First-principles data

compound  case  theory  remark  log10(k1/s⁻¹), forward step, T = 200 °C  log10(k1/s⁻¹), forward step, T = 300 °C  log10(k1/s⁻¹), forward step, T = 400 °C  log10 of the backward rate constant in site⁻¹ s⁻¹ at 300 °C and unit coverages  log10 of the reactive sticking probability at 300 °C, assuming no blocking by the layer
reaction AlH(CH3)2* → Al(CH3)2* + H* on Al-terminated RuAl(100) precovered with 1.9 chd per nm²  1.61 nm² cell, chd: 1,3-cyclohexadiene  harmonic transition-state theory on r2SCAN+rVV10//rev-vdW-DF2  the same calculation in rev-vdW-DF2 missed its lab check on clean surfaces' barriers; the program warned about an electronic state  1.0  3.3  4.8  7.4  0.0